Calculated properties

| crystal | symmetry | method | volume [Å3/atom] |
|---|---|---|---|
| Cu2Al2SeS3 | C2 | r²SCAN+rVV10 | 18.9 |